First-principles data

Formula; Space group; System; Functional; Remark; Result
Ga3Ag2Ba; No. 191; -; LDA (VWN); -; density of states within about 0.4 eV of the Fermi level 0.380 states/eV per atom
Ga7Ir2Sc; No. 69; -; DFT (PBEsol); -; density of states within about 0.4 eV of the Fermi level 0.423 states/eV per atom
LaTa2Ir2; I4/mmm; Au substituting for Ir, 1 in 10; DFT (PBEsol); -; density of states within about 0.4 eV of the Fermi level 0.685 states/eV per atom
TaNbMo2Co10Al2; Imm2; -; HISS; doubtful: the cells may differ in a second way, such as a distortion that only some of them made, so their differences needn't come from the stated change; "density of states within about 0.4 eV of the Fermi level 0.341 states/eV per atom; energy of mixing from TaMoCo5Al and NbMoCo5Al in the Amm2 structure -5.381 meV/atom"
GeSi4C4Sn; Cm; Al substituting for Ge, 1 in 5; r2SCAN+SOC; -; density of states within about 0.4 eV of the Fermi level 0.086 states/eV per atom
HfSbSe4; No. 12; -; r2SCAN+D3(BJ); -; density of states within about 0.4 eV of the Fermi level 0.287 states/eV per atom
Pt4Sr3Ge2; No. 12; potassium at the strontium position (12-fold site), substituted fraction x = 1/9; DFT (PBEsol); -; density of states within about 0.4 eV of the Fermi level 0.425 states/eV per atom
Nb2TaN3; No. 44; neutral missing tantalum atom, calculated in a cell of 24 atoms; r2SCAN meta-GGA; -; density of states within about 0.4 eV of the Fermi level 0.256 states/eV per atom
Ti2C; R-3m; P substituting for C, 1 in 12; DFT (PBEsol); doubtful: it relaxed to a cell whose proportions differ from the given one's by over 8%; density of states within about 0.4 eV of the Fermi level 0.648 states/eV per atom
Al3Ru6NbTi2; No. 164; neutral niobium on the ruthenium site (next to 4 Al, 3 Nb and 1 Ti), calculated in a cell of 36 atoms; DFT (PBEsol); -; density of states within about 0.4 eV of the Fermi level 0.580 states/eV per atom
Mn12Si3Ge; Pm-3m; -; r2SCAN meta-GGA; doubtful: the cells may be in different spin or electronic states, so their differences needn't come from the stated change; "density of states within about 0.4 eV of the Fermi level 0.529 states/eV per atom; spin polarisation near the Fermi level 98.57 %; largest spin moment on one atom 3.079 μB; energy of mixing from Mn3Ge and Mn3Si in the Fm-3m structure -65.03 meV/atom"
rhombohedral Sb; -; substitutional zirconium atom, substituted fraction x = 1/54; r2SCAN meta-GGA; -; density of states within about 0.4 eV of the Fermi level 0.285 states/eV per atom
Al8Mo2Ti; No. 8; magnesium at the titanium position, substituted fraction x = 1/5; HSE06 hybrid DFT; -; density of states within about 0.4 eV of the Fermi level 0.268 states/eV per atom
CaCoGa4; P21/m; -; HISS; -; density of states within about 0.4 eV of the Fermi level 0.361 states/eV per atom
LaRhSi2; C2/c; Y substituting for La, 1 in 8; r2SCAN meta-GGA; -; density of states within about 0.4 eV of the Fermi level 0.496 states/eV per atom
SnSi8C; No. 8; neutral missing silicon atom (site 7 of 8), calculated in a cell of 30 atoms; r2SCAN meta-GGA; -; density of states within about 0.4 eV of the Fermi level 0.284 states/eV per atom
In4Ba3Ge2; No. 12; neutral missing indium atom (next to 1 Ge and 2 In), calculated in a cell of 27 atoms; HSE12s; -; density of states within about 0.4 eV of the Fermi level 0.301 states/eV per atom
PdPt2Ge; No. 69; neutral missing palladium atom, calculated in a cell of 32 atoms; DFT (PBEsol); -; density of states within about 0.4 eV of the Fermi level 0.379 states/eV per atom
GaWSrO5; No. 15; tantalum at the tungsten position, substituted fraction x = 1/4; DFT (PBEsol); -; density of states within about 0.4 eV of the Fermi level 0.288 states/eV per atom
InZr4N3; No. 194; neutral missing zirconium atom (3-fold site), calculated in a cell of 48 atoms; BEEF-vdW; -; density of states within about 0.4 eV of the Fermi level 0.337 states/eV per atom
In2ZnPdPt2Hf3; No. 8; neutral palladium on the hafnium site (6-fold site), calculated in a cell of 27 atoms; vdW-DF2; doubtful: a label or description may not fit the structure that was computed; density of states within about 0.4 eV of the Fermi level 0.519 states/eV per atom
Ga2Mg4N; No. 141; -; HSE06 hybrid DFT; -; density of states within about 0.4 eV of the Fermi level 0.132 states/eV per atom
Ru3Rh2CoAl6; Immm; neutral Rh vacancy, 24-atom cell; BLYP; -; density of states within about 0.4 eV of the Fermi level 0.403 states/eV per atom
ordered Hf0.375Zr0.625N; No. 166; fluorine at the nitrogen position (next to 3 Hf and 3 Zr), substituted fraction x = 1/16; r2SCAN meta-GGA; -; density of states within about 0.4 eV of the Fermi level 0.314 states/eV per atom